Calculated properties

According to DFT-PBEsol, rhombohedral ordered AlAs$_{0.4}$P$_{0.6}$ (R3m) (+1.5% biaxial strain in the (0001) plane, other dimensions held) has a minimum optical phonon frequency ω$_{min}$ at the Γ point (imaginary modes negative) of 59.75 cm⁻¹, an average high-frequency dielectric constant of 8.861, a n$_{avg}$ (long-wavelength limit, mean over directions) of 2.977 and a birefringence Δn (n$_{e}$ − n$_{o}$) of -0.021.
According to vdW-DF-cx, cubic WRu$_{2}$Zn (Fm$\bar{3}$m) has a minimum optical phonon frequency ω$_{min}$ at the Γ point (imaginary modes negative) of 140.2 cm⁻¹.
According to hybrid DFT (HSE06), Ba2LaRuO6 (P-1) (at 16 GPa) (remark: not the ground state; doubtful: the cells may differ in a second way, such as a distortion that only some of them made, so their differences needn't come from the stated change) has a minimum optical phonon frequency ω$_{min}$ at the Γ point (imaginary modes negative) of 62.93 cm⁻¹.
At the DFT-PBEsol level, hexagonal TaAlB$_{4}$ (P6/mmm) shows a minimum optical phonon frequency ω$_{min}$ at the Γ point (imaginary modes negative) of 149.5 cm⁻¹.
At the rVV10 level, HfTiSe2Te2 (P-3m1) (+1.5% uniaxial strain along [11-20]) shows a minimum optical phonon frequency ω$_{min}$ at the Γ point (imaginary modes negative) of 26.34 cm⁻¹.
According to DFT-PBEsol, tetragonal AuGaI$_{4}$ (I$\bar{4}$) has a minimum optical phonon frequency ω$_{min}$ at the Γ point (imaginary modes negative) of 21.71 cm⁻¹.
According to DFT-PBEsol, rhombohedral ordered Sn$_{0.375}$Si$_{0.625}$ (R3m) has a minimum optical phonon frequency ω$_{min}$ at the Γ point (imaginary modes negative) of 46.33 cm⁻¹.
According to DFT (LDA), CuInSSe (I212121) (-2.25% uniaxial strain along [001]) has a minimum optical phonon frequency ω$_{min}$ at the Γ point (imaginary modes negative) of 61.71 cm⁻¹.
According to DFT (r2SCAN), Au4Sn2Se3STe2 (P1) has a minimum optical phonon frequency ω$_{min}$ at the Γ point (imaginary modes negative) of 32.97 cm⁻¹.
According to DFT (r2SCAN), tetragonal LuIrSi$_{3}$ (I4mm) has a minimum optical phonon frequency ω$_{min}$ at the Γ point (imaginary modes negative) of 81.84 cm⁻¹.
At the DFT (r2SCAN) level, rhombohedral CdZn$_{4}$Se$_{2}$Te$_{3}$ (R3m) (-2% uniaxial strain along [1-100]) shows a minimum optical phonon frequency ω$_{min}$ at the Γ point (imaginary modes negative) of 25.30 cm⁻¹.
According to SevenNet-l3i5 (machine-learned potential), tetragonal SrLi$_{2}$O$_{2}$ (I4$_{1}$/amd) has a minimum optical phonon frequency ω$_{min}$ at the Γ point (imaginary modes negative) of -71.96 cm⁻¹.